DFT results

According to PBEsol, the band of the rock of CH3 bonded to N (the 3rd highest in wavenumber of 4 such; 2 modes per cell) at the reacting site after the step Hf-O-H* + SiH(NMe2)3 → Hf-O-SiH(NMe2)2* + HNMe2 (earlier: HfCl4 binds at O-H and loses Cl as HCl, then H2O replaces the grafted group's Cl with OH, releasing HCl (three times)) on Q³ α-cristobalite SiO<sub>2</sub>(101) surface (4.9 SiOH nm⁻²) (cell covering 1.6 square nanometres) (remark: not checked against measurements; the product may have lower forms) has an infrared intensity (per cell, field normal to the surface) of 0.2 km/mol.